DFT results

Within LDA, a 2D sheet of InS is found to have an ionization energy of 6.61 eV.
Co3Ni (#44) was studied in r2SCAN+rVV10 (remark: doubtful: it includes the strain energy of another functional's geometry), where its formation energy equals -0.01 eV per atom.
Within rev-vdW-DF2, a sheet of BN is found to have a lattice constant a of 2.509 Å, a mean distance to the nearest neighbour of 1.449 Å and a height between the outermost atoms of 0.000 Å.
Mg3In3SiGe (P1) (2 + 2 superlattice) was studied in PET-MAD-S 1.6 (machine-learned potential), where its volume equals 22.7 Å³ per atom.